Computed values

[r²SCAN] CaF₃Hg (R3c): formation energy = -2.79 eV per atom